According to RPBE, the Co monomer on Cu(111) with a quarter of the first-layer atoms replaced by Mo (remark: the same calculation in r2SCAN+rVV10 missed its lab check on metal adatoms; functionals disagree on its spin; the added element's arrangement is assumed) has an adatom adsorption energy E_ads (gas-phase atom as zero, negative if bound) of -3.090 eV.
At the PBEsol level, a single V adatom on Pd(100) (remark: the same calculation in r2SCAN+rVV10 missed its lab check on metal adatoms; the adatom is metastable, as it's lower once it enters or rearranges the surface) shows an adatom adsorption energy E_ads (gas-phase atom as zero, negative if bound) of -6.356 eV.
According to HSE06+D3(BJ)//r²SCAN+rVV10, a single Ru adatom on monolayer WSe₂ under 3% of biaxial tension (remark: the same calculation in r2SCAN+rVV10 missed its lab check on metal adatoms) has an adatom adsorption energy E_ads (gas-phase atom as zero, negative if bound) of -2.344 eV.
At the r²SCAN+rVV10 level, an individual Zn atom on the (110) surface of Rh (remark: this method missed its lab check on metal adatoms; the slab's magnetism may be an artefact) shows an adatom adsorption energy E_ads (gas-phase atom as zero, negative if bound) of -2.669 eV.
At the PBEsol level, the Mo monomer on Al(111) with a quarter of the first-layer atoms replaced by Ta (remark: the same calculation in r2SCAN+rVV10 missed its lab check on metal adatoms; the added element's arrangement is assumed) shows an adatom adsorption energy E_ads (gas-phase atom as zero, negative if bound) of -4.046 eV.
At the rev-vdW-DF2 level, a single S adatom on bare RuAl(110) (remark: not checked against measurements) shows an adatom adsorption energy E_ads (gas-phase atom as zero, negative if bound) of -5.375 eV.
According to PBEsol, the Co monomer on Ru(0001) with a quarter of the first-layer atoms replaced by Pd (remark: the same calculation in r2SCAN+rVV10 missed its lab check on metal adatoms; the added element's arrangement is assumed) has an adatom adsorption energy E_ads (gas-phase atom as zero, negative if bound) of -4.892 eV.
At the RPBE level, a single Ni adatom on Ir(100) (remark: the same calculation in r2SCAN+rVV10 missed its lab check on metal adatoms; functionals disagree on its spin) shows an adatom adsorption energy E_ads (gas-phase atom as zero, negative if bound) of -4.236 eV.
According to PBEsol, an individual Pd atom on the (100) surface of Mo (remark: the same calculation in r2SCAN+rVV10 missed its lab check on metal adatoms) has an adatom adsorption energy E_ads (gas-phase atom as zero, negative if bound) of -5.047 eV.
At the HSE06+D3(BJ)//r²SCAN+rVV10 level, one Sn adatom on the H-saturated 4H-SiC(0001) surface, a single H on each topmost Si atom (remark: the same calculation in r2SCAN+rVV10 missed its lab check on metal adatoms) shows an adatom adsorption energy E_ads (gas-phase atom as zero, negative if bound) of -0.659 eV.
According to HSE06+D3(BJ)//r²SCAN+rVV10, a lone Pt atom adsorbed on Cl-covered Si(100)-2×1 (two Cl per dimer, one on each Si atom) (remark: the same calculation in r2SCAN+rVV10 missed its lab check on metal adatoms; the adatom is metastable, as it's lower once it enters or rearranges the surface) has an adatom adsorption energy E_ads (gas-phase atom as zero, negative if bound) of -4.671 eV.
At the r²SCAN+rVV10 level, a single Sb adatom on bare MgO(100) (remark: not checked against measurements) shows an adatom adsorption energy E_ads (gas-phase atom as zero, negative if bound) of -0.679 eV.
At the PBEsol level, Ge adatom on clean wz-ZnO(10-10), single-adatom limit (remark: not checked against measurements; the adatom is metastable, as it's lower once it enters or rearranges the surface) shows an adatom adsorption energy E_ads (gas-phase atom as zero, negative if bound) of -2.879 eV.
At the r²SCAN+rVV10 level, a single Rh adatom on 1L-MoTe₂ (remark: this method missed its lab check on metal adatoms) shows an adatom adsorption energy E_ads (gas-phase atom as zero, negative if bound) of -3.065 eV.
At the HSE06+D3(BJ)//r²SCAN+rVV10 level, a single Ti adatom on 1L-WS₂ (remark: the same calculation in r2SCAN+rVV10 missed its lab check on metal adatoms; the adatom is metastable, as it's lower once it enters or rearranges the surface) shows an adatom adsorption energy E_ads (gas-phase atom as zero, negative if bound) of -1.838 eV.
According to PBEsol, a single Zn adatom on diamond(111), with one H on each top C atom (remark: the same calculation in r2SCAN+rVV10 missed its lab check on metal adatoms) has an adatom adsorption energy E_ads (gas-phase atom as zero, negative if bound) of -0.062 eV.
According to PBEsol, an individual Si atom on the (0001) surface of Zr (remark: not checked against measurements) has an adatom adsorption energy E_ads (gas-phase atom as zero, negative if bound) of -5.443 eV.
At the r²SCAN+rVV10 level, an individual Pt atom on the (0001) surface of Hf (remark: this method missed its lab check on metal adatoms; the program warned about an electronic state; the slab's magnetism may be an artefact) shows an adatom adsorption energy E_ads (gas-phase atom as zero, negative if bound) of -7.837 eV.
According to RPBE, an isolated Pt adatom on Ag(111) under 3% biaxial tensile strain (remark: the same calculation in r2SCAN+rVV10 missed its lab check on metal adatoms) has an adatom adsorption energy E_ads (gas-phase atom as zero, negative if bound) of -3.317 eV.
At the RPBE level, an isolated Pt adatom on Ta(110) under 3% biaxial tensile strain (remark: the same calculation in r2SCAN+rVV10 missed its lab check on metal adatoms) shows an adatom adsorption energy E_ads (gas-phase atom as zero, negative if bound) of -6.534 eV.
At the RPBE level, one Al atom adsorbed on F-covered TiN(111) (1 ML F at the positions of the next N plane) (remark: the same calculation in r2SCAN+rVV10 missed its lab check on metal adatoms; the adatom is metastable, as it's lower once it enters or rearranges the surface; an idealized termination) shows an adatom adsorption energy E_ads (gas-phase atom as zero, negative if bound) of -1.020 eV.
At the RPBE level, a single Ag adatom on bare WC(0001), ending in W (remark: the same calculation in r2SCAN+rVV10 missed its lab check on metal adatoms) shows an adatom adsorption energy E_ads (gas-phase atom as zero, negative if bound) of -2.175 eV.
At the PBEsol level, an individual Re atom on the (100) surface of Au (remark: the same calculation in r2SCAN+rVV10 missed its lab check on metal adatoms; the adatom is metastable, as it's lower once it enters or rearranges the surface) shows an adatom adsorption energy E_ads (gas-phase atom as zero, negative if bound) of -4.319 eV.
At the HSE06+D3(BJ)//r²SCAN+rVV10 level, a single Ag atom adsorbed on monolayer 1T-PtS₂ (remark: the same calculation in r2SCAN+rVV10 missed its lab check on metal adatoms) shows an adatom adsorption energy E_ads (gas-phase atom as zero, negative if bound) of -1.243 eV.